{"compound": "a-HfO₂ carrying 6.7 OH nm⁻², 0.8 nm⁻² of which were then replaced by Br", "system": "recoil ejection of HfBr from the surface, kick along the outward normal to the group HfBr as a whole, which has 6 Hf-O bonds to the surface and whose Hf lies 2.37 Å below the highest atom, 1.19 nm² cell at 0 K, one trajectory after a recoil of 15.79 eV, the departing fragment being the kicked atoms with any ligands that hung on them, less any that have broken away", "method": "r²SCAN molecular dynamics", "remark": "may be off, as the trajectory didn't conserve energy well; a learned potential made the glass", "fragment magnetic moment from atomic-sphere integration, t = 150.11 fs [μB]": 0.00, "fragment magnetic moment from atomic-sphere integration, t = 184.43 fs [μB]": 0.00, "fragment magnetic moment from atomic-sphere integration, t = 214.43 fs [μB]": 0.00, "fragment magnetic moment from atomic-sphere integration, t = 243.85 fs [μB]": 0.00, "fragment magnetic moment from atomic-sphere integration, t = 274.93 fs [μB]": 0.00}
{"compound": "quartz (SiO₂)", "space_group": "P3₂21", "system": "Mg atom occupying a Si lattice site paired with the Li interstitial (Mg(Si)–Liᵢ), charge +1, spin 1, about C2 symmetry, nucleus: O with 2 Si at 1.59 to 1.64 Å, 2.52 Å from the atom with the most spin, mean of 2 alike", "method": "HSE", "remark": "the ground state is unsure", "smallest-magnitude principal value of the ¹⁷O hyperfine tensor [MHz]": 4.01, "intermediate-magnitude principal value of the ¹⁷O hyperfine tensor [MHz]": 4.11, "¹⁷O A-tensor eigenvalue of largest magnitude [MHz]": -10.9, "core correction A_1c to the ¹⁷O Fermi-contact hyperfine coupling [MHz]": 4.01}
{"compound": "C", "space_group": "Fd-3m", "system": "interstitial boron atom at a 30° Shockley partial dislocation, Burgers vector 1/6⟨112⟩, line along ⟨110⟩, glide plane (111), core structure: glide set, with its core atoms paired along the line, one defect per 10.1 Å of line", "method": "dielectric-dependent r²SCAN hybrid on r²SCAN geometries", "remark": "the same calculation in r2SCAN missed its lab check in Si; the core shifts or is rebuilt, so it depends on the defects' spacing", "E_b to the dislocation (E_b > 0 attractive), E_F at midgap, q_core = 0, q_bulk = -1 [eV]": 5.60}
{"compound": "IrAl", "space_group": "Pm-3m", "system": "He migration by the interstitial mechanism, at the highest saddle for diffusion in three dimensions, He next to 2 Al and 2 Ir", "method": "r²SCAN", "remark": "the real crystal is probably full of vacancies, unlike this ideal one", "Bader charge on He [e]": -0.20, "V_Bader(He) [Å3]": 3.6}
{"compound": "clean Mo(110) surface", "system": "C atom (in C6H5S; bonded to H and 2 C, and to Mo of the surface; C-C 1.43 to 1.46 Å, C-surface Mo 2.23 Å; one of 2 alike) of reacted PhSH (split into C6H5S (on Mo) and H (on Mo)), coverage 0.89 per nm²", "method": "RPBE ΔSCF on r²SCAN+rVV10 geometries", "remark": "not checked against measurements; other products may be lower", "core-level C 1s binding-energy shift (relative to C bonded to H and 2 C in gaseous PhSH, C-C 1.39 Å, the higher in binding energy of 2 such, after adding the adsorbate-free surface's work function) [eV]": -1.78}
{"compound": "baddeleyite (ZrO₂)", "system": "Mg atom occupying a Zr lattice site paired with an O-site vacancy (Mg(Zr)–V(O)), charge +1, spin 1/2, on the O site with 3 Zr at a mean 2.09 Å, about C1 symmetry", "method": "DD-PBE0 on HSE06 geometries", "remark": "this charge is never the stable one", "total magnesium spin population [electrons]": 0.00, "total oxygen spin population [electrons]": 1.03, "total zirconium spin population [electrons]": -0.02}
{"compound": "hydroxylated rutile SnO₂(110) with 4.7 terminal OH and 4.7 bridging OH per nm²", "system": "reaction O-H* + InCp → O-In* + CpH (first ligand exchange), 1.29 nm² cell", "method": "HSE06-D3(BJ)//r²SCAN+rVV10", "remark": "r2SCAN+rVV10 missed its lab check on barriers; a higher saddle may lie on the way; its electronic state is in doubt; sensitive to the slab's thickness; the path was followed in a higher electronic state", "barrier height referenced to the adsorbed state [eV]": 0.68, "transition-state energy relative to the separated reactants [eV]": -0.31, "barrier for the back reaction of the adsorbed products [eV]": 0.64}
{"compound": "wurtzite AlN", "space_group": "P63mc", "system": "Ca on Al's site next to O on N's site, charge +1, spin 1/2, about C1 symmetry, nucleus: N with 4 Al at 1.86 to 1.90 Å, 2.8 Å from the atom with the most spin", "method": "HSE", "¹⁴N HFC principal value A_ii (lowest in magnitude) [MHz]": 0.48, "¹⁴N A-tensor eigenvalue of intermediate magnitude [MHz]": 0.50, "largest-magnitude principal value of the ¹⁴N hyperfine tensor [MHz]": 11.0, "core-polarization correction to the ¹⁴N Fermi-contact hyperfine coupling [MHz]": -3.34}
{"compound": "ZrSiO₄", "space_group": "I4₁/amd", "system": "P atom occupying a Si lattice site paired with the H interstitial (P(Si)–Hᵢ), charge 0, Cs symmetry, local vibrational mode: the 4th highest of 5, in a phonon gap", "method": "r²SCAN", "remark": "its lab check passed, but had no case like this", "change in harmonic wavenumber upon deuteration at the defect's H site [cm⁻¹]": -46.5, "harmonic isotopic frequency ratio ω_H/ω_D (D substituted for the H atom of the defect)": 1.060}
{"compound": "interfacial N dangling bond backed by three Ga, with F added, in Al₂SiO₅/GaN(0001)", "system": "1.2 Å into the GaN from interface 2, the N face, (000-1), of GaN against Al2SiO5", "method": "HSE", "remark": "one site in one model; the site was built around H, so may be tight; a lower structure may be missing; the passivant doesn't stay bonded at the defect; the defect moves or rebonds away from this site; its depth differs with its charge; not checked against measurements", "passivation reaction energy relative to F₂ molecules, with the Fermi level at GaN midgap (negative if exothermic) [eV]": -2.92, "passivation energy E_pass (HF in, 1/2 H₂ out, negative = exothermic) at midgap Fermi level of GaN [eV]": -0.01}
{"compound": "bilayer of GaSe-type Ga2SSe (S-Ga-Ga-Se from the bottom) in AbbA BaaB stacking", "system": "sites lettered from the bottom, anions in capitals", "method": "DFT-LDA", "remark": "not checked against measurements", "VBM relative to the vacuum level above [eV]": -5.639, "conduction-band minimum (CBM) measured from the upper-surface vacuum level [eV]": -3.939}
{"compound": "C on Si's site near the interface of SiO2 on 4H-SiC(1-100)", "system": "5.8 Å into the amorphous SiO2 from interface 1, at a site bonded to 4 O", "method": "HSE", "remark": "one site in one model; one charge is only metastable; includes a wider rearrangement of the stack; not converged with the cell's size; its depth differs with its charge; this method missed its lab check; includes rebonding", "ε_vert(-1 → 0) − E_VBM of 4H-SiC [eV]": 1.47, "E_rel (q: -1 → 0, after the vertical transition) [eV]": 2.64, "configuration coordinate displacement ΔQ for the 0/-1 transition [amu^½ Å]": 15.8}
{"compound": "elementary step TaI₅* → TaI₄* + I* on the Si termination of TaSi₂(10-12) at 17.7 nm⁻² Ta precoverage", "system": "1.53 nm² cell", "method": "RPBE//rev-vdW-DF2", "remark": "the layer has a lower arrangement that the search missed; the surface itself rearranges; the clean surface was searched harder than the layer; only an estimate, as no saddle converged; a reactant or product has no intact minimum; the clean surface's value is doubtful", "coverage-induced shift of the transition-state energy from its clean-surface value, both relative to the gas phase [eV]": -5.33}
{"compound": "Cu", "space_group": "Fm-3m", "system": "ordered substitutional alloy with Ca occupying 1/16 of the Cu sites, neutral Cu15Ca cell of symmetry Im-3m, in tension along [110], other stresses relaxed", "method": "r²SCAN", "true stress at 1% tensile strain [GPa]": 0.99, "true stress at 2.5% tensile strain [GPa]": 2.13, "true stress at 3.8% tensile strain [GPa]": 2.73, "true stress at 4.4% tensile strain [GPa]": 2.90, "true stress at 5% tensile strain [GPa]": 3.04, "true stress at 6.1% tensile strain [GPa]": 3.12}
{"compound": "gaseous Mg(NMe2)", "system": "name: (dimethylamido)magnesium", "method": "binary-encounter-Bethe (BEB) theory on G0W0 levels//ωB97X-D3(BJ)", "remark": "not checked against measurements", "total electron ionization cross section at 50 eV [Å²]": 12.6, "total electron ionization cross section at 70 eV [Å²]": 12.7, "total electron ionization cross section at 100 eV [Å²]": 11.9, "total electron ionization cross section at 200 eV [Å²]": 9.07, "total electron ionization cross section at 500 eV [Å²]": 5.16, "total electron ionization cross section at 1000 eV [Å²]": 3.08}
{"compound": "the gas-phase dissociation Zr(OMe)3(OSiMe3) → Zr(OMe)2(OSiMe3) + OCH3", "method": "ωB97M-V//ωB97X-D3(BJ)", "remark": "not checked against measurements", "bond dissociation energy at 0 K [eV]": 4.86}
{"compound": "isolated N adatom on clean β-Si₃N₄(0001)", "method": "rev-vdW-DF2", "remark": "the same calculation in r2SCAN+rVV10 missed its lab check on barriers; it may sink or react before it hops; the surface is metastable, as it has a lower form", "hopping barrier along the easiest diffusion direction [eV]": 2.332}
{"compound": "gas-phase ligand exchange Hf(N(CH3)2)3Cp + AlCl3 → Hf(N(CH3)2)3Cl + AlCpCl2", "method": "ωB97X-D3(BJ)", "d(Hf-C) for the reacting bond of reactant 1 [Å]": 2.51, "Mayer bond order in reactant 1 of the Hf–C bond involved in the reaction": 1.60, "q(Hf) (Hirshfeld, reactant 1) [e]": 0.63, "second reactant's reacting Al–Cl bond length [Å]": 2.07, "MBO of the reacting Al–Cl bond in reactant 2": 1.27, "Hirshfeld charge on Al in the second reactant [e]": 0.54}
{"compound": "BN", "system": "knocked-on boron atom, hexagonal BN structure, bonded to 3 N, 192-atom cell at 0 K, at r2SCAN+rVV10's lattice, kicked along [1 -0.49 -0.51 -0.02], 31° from pointing at a bonded neighbour, on a line that passes 0.1 Å from the B atom 2.5 Å ahead", "method": "r²SCAN molecular dynamics", "peak displacement of the struck atom (42.8 eV recoil) [Å]": 2.03, "peak displacement of the struck atom (51.4 eV recoil) [Å]": 2.04, "peak displacement of the struck atom (61.6 eV recoil) [Å]": 2.11, "peak displacement of the struck atom (67.5 eV recoil) [Å]": 2.15, "peak displacement of the struck atom (74 eV recoil) [Å]": 2.20}
{"compound": "reaction Co(acac)2(g) + 6 O2(g) → Co(s) + 6 CO2(g) + 4 CO(g) + 7 H2(g)", "system": "acac: acetylacetonate", "method": "rev-vdW-DF2", "remark": "this method missed its lab check, putting depositions too far uphill", "ΔE_rxn (electronic) [eV]": -17.58, "Gibbs free energy of reaction at 200 °C and 1 bar partial pressure of each gas [eV]": -25.33, "Gibbs free energy of reaction at 300 °C and 1 bar partial pressure of each gas [eV]": -26.63, "Gibbs free energy of reaction at 400 °C and 1 bar partial pressure of each gas [eV]": -27.96}
{"compound": "ordered AlSb₀.₇₅As₀.₂₅", "space_group": "P-43m", "system": "Bi atom occupying an As lattice site (Bi(As)), an ordered alloy", "method": "HSE", "only stable charge state q [e]": 0.00}
{"compound": "hydroxylated anatase TiO2(001), with 4.7 terminal OH per nm²", "system": "C atom (bonded to 3 H and C; one of 3 alike) of intact adsorbed NEt3, coverage 0.78 per nm²", "method": "r²SCAN on r²SCAN+rVV10 geometries", "remark": "the real surface's full reconstruction is left out; at best metastable, as a reacted form is lower", "ground-state Bader charge of C [e]": 0.03, "atoms-in-molecules (AIM) charge on C with the core vacancy present and its charge counted [e]": -1.11, "adsorbate Bader electron gain in the core-hole state (overstates charge transfer)": 0.10, "range of initial-state C 1s core-level shifts among like atoms (max − min) [eV]": 0.26}
{"compound": "amorphous In-Ga-Zn-O (In:Ga:Zn = 10:1:1)", "system": "O atom (bonded to 3 In; 2.91 Å from the defect) at an O vacancy (charge +2; the missing O was bonded to 4 In; nearest metals In at 2.1 Å, In at 2.2 Å, In at 2.5 Å, In at 2.6 Å and Zn at 3.4 Å)", "method": "r²SCAN", "remark": "such values missed their lab check; a learned potential made the glass", "electric quadrupole coupling constant C_Q of the O-17 nucleus [MHz]": 3.29, "η_Q": 0.77}
{"compound": "α-Al₂O₃", "system": "C atom occupying an O lattice site paired with a Mg atom occupying an Al lattice site (C(O)–Mg(Al)), charge 0, spin 1/2, about C1 symmetry, nucleus: O with 3 Al at 1.82 to 2.06 Å and 1 Mg at 2.05 Å, 2.54 Å from the atom with the most spin", "method": "HSE", "smallest-magnitude principal value of the ¹⁷O hyperfine tensor [MHz]": -19.0, "intermediate-magnitude principal value of the ¹⁷O hyperfine tensor [MHz]": -19.0, "¹⁷O A-tensor eigenvalue of largest magnitude [MHz]": -46.8, "core correction A_1c to the ¹⁷O Fermi-contact hyperfine coupling [MHz]": 7.15}
{"compound": "Hf₀.₅Zr₀.₅O₂:Ba (Pca2₁, 6.25% cation-site substitution, 3.12% of O sites vacant for charge balance)", "system": "(111) film at 0% biaxial strain, one quasi-random Hf15Zr15Ba2O62 cell, lowest unconstrained path found for polarization reversal in 32 formula units", "method": "r²SCAN+rVV10", "remark": "not checked against measurements; the path passes a structure below both polar states", "activation barrier for ferroelectric switching [meV per formula unit]": 23.4}
{"compound": "oxygen vacancy in amorphous indium–tin oxide (In:Sn atomic ratio 1:1)", "system": "mean over sites", "method": "HISS", "remark": "a learned potential made the glass; not checked against measurements", "minimum one-hop energy barrier for vacancy migration, charge +2 [eV]": 0.74}
{"compound": "ZrN", "space_group": "Fm-3m", "system": "vacancy-mediated migration of Bi, on N's site, paired with a vacancy of N, rich limits set by the pure elements or spontaneous vacancies, ignoring other compounds", "method": "PBEsol on r²SCAN geometries", "remark": "the same calculation in r2SCAN missed its lab check; diffusion in real samples may be far faster", "activation energy of diffusion with equilibrium vacancies, Zr-rich [eV]": 2.91, "activation energy of diffusion with equilibrium vacancies, N-rich [eV]": 5.89}
{"compound": "bare TiN(100) surface", "system": "ordered monolayer of the thiol C11H22S (R-SH → RS* + ½ H2, R = undec-10-enyl)", "method": "rev-vdW-DF2", "remark": "not checked against measurements; a small difference, which magnifies errors", "reaction energy per additional molecule as coverage goes from 3.20 to 3.74 nm⁻² (negative if favourable) [eV]": -1.6, "reaction energy per additional molecule as coverage goes from 3.74 to 4.48 nm⁻² (negative if favourable) [eV]": -2.2}
{"compound": "amorphous Ga-Zn oxide (Ga:Zn = 1:5)", "system": "H atom (neighbours Zn at 1.68 Å (which has 3 O), Zn at 1.74 Å (3 O); nearest O at 2.58 and 2.63 Å) at an O vacancy with one H 2.1 Å away (charge -1; as H on metal; the missing O was bonded to 1 Ga and 2 Zn; the metals nearest to the vacant site are Ga at 1.4 Å, Zn at 1.7 Å, Zn at 1.7 Å, Zn at 2.9 Å and Ga at 3.2 Å)", "method": "r²SCAN", "remark": "such values missed their lab check, which had only other elements; a learned potential made the glass; metals trap two of the electrons, and in HSE06 such forms are almost never as stable as charge +1", "²H QCC (C_Q) [MHz]": 0.053, "η_Q": 0.46}
{"compound": "wurtzite ZnO", "system": "N atom occupying an O lattice site paired with a Zn-site vacancy (N(O)–V(Zn)), charge +1, C1 symmetry, local vibrational mode: the 2nd highest of 3, in a phonon gap", "method": "r²SCAN", "remark": "its lab check passed, but had no case like this; the defect's name may not fit its relaxed structure", "harmonic frequency [cm⁻¹]": 342, "harmonic LVM frequency with one ¹⁶O located 1.24 Å from the defect N replaced by ¹⁸O [cm⁻¹]": 341}
{"compound": "Mo–O bond-breaking reaction of the MoO₃ model cluster MoO₂(OH)-OMoO₂OH with AcOH in water", "system": "3 further explicit waters, etchant at 1 mol/L, an alternative to the lowest path found, a path on which the metal first binds the new group", "method": "ωB97M-V/C-PCM//B3LYP-D4", "remark": "this method missed its lab check; the metal has fewer neighbors than in many solids, so may react far more easily than its film; the metal may hold too few waters; ωB97M-V's barriers on metals are below measured ones; forms with a further bridge, which can be much lower, were left out", "largest free energy barrier at 25 °C measured from the reactants or any preceding minimum [kJ/mol]": 65.4}
{"compound": "amorphous In-Ga-Zn-O (In:Ga:Zn = 2:1:3)", "system": "O atom (bonded to 2 In and 2 Zn; 2.50 Å from the defect) at an O vacancy holding two H (charge +2; as one H on metal and a hydroxyl; the missing O was bonded to 4 In; nearest metals In at 2.2 Å, In at 2.2 Å, In at 2.5 Å, Zn at 3.0 Å and In at 3.1 Å)", "method": "HSE06 on r²SCAN geometries", "remark": "such values missed their lab check; a learned potential made the glass; includes a lasting rearrangement of the glass", "electric quadrupole coupling constant C_Q of the O-17 nucleus [MHz]": -2.24}